Calculated properties

formula; system; method; remark; result
antiparallel bilayer of Sb2Te3 midway between AbCaB CbAcB and AbCaB AcBaC stacking; sites lettered from the bottom, anions in capitals; r2SCAN+rVV10; not checked against measurements; "energy relative to AbCaB CbAcB stacking 28.29 meV per unit cell; distance from the top atomic plane of the lower layer to the bottom atomic plane of the upper layer 3.249 Å"
antiparallel bilayer of Bi2Se3 with its upper layer shifted 1/6 of the cell's long diagonal from AbCaB BaCbA stacking; sites lettered from the bottom, anions in capitals, AbCaB CbAcB is at 1/3; r2SCAN+rVV10; not checked against measurements; "energy relative to AbCaB CbAcB stacking 75.17 meV per unit cell; distance from the top atomic plane of the lower layer to the bottom atomic plane of the upper layer 3.385 Å; electrostatic potential offset between vacuum plateaus (top minus bottom) 0.6 mV"